## orthorhombic Cr<sub>2</sub>IrPt<sub>5</sub> (space group Cmmm)
DFT-PBE results
energy of formation: -0.2 eV/atom

## hexagonal NbMn<sub>6</sub>Ga<sub>2</sub>Ge<sub>4</sub> (space group P6/mmm)
DFT-r2SCAN results
largest atomic moment: 2.47 μB
magnetisation: 0.83 T
size of the spin polarisation at Fermi level: 3 %
lead of parallel spins over the best other order: 8 meV per magnetic atom

## monoclinic LiV<sub>3</sub>O<sub>4</sub> (space group P2<sub>1</sub>)
r2SCAN+U results
volume: 9 Å³/atom

## gadolinium chromate(V) zircon
r2SCAN+U results
capacity on filling it with Li: 96 mAh/g
mean voltage of filling it with Li: 2.49 V